Calculated properties

WC predicts that BaSrCaS3 (C2/m) (remark: doubtful: it includes the strain energy of another functional's geometry) has a ΔE_f of -2.15 eV per atom.
DFT (PBEsol) gives MgPbSeS (P1) (remark: doubtful: it relaxed to a cell whose proportions differ from the given one's by over 8%) a ΔE_f of -0.88 eV per atom.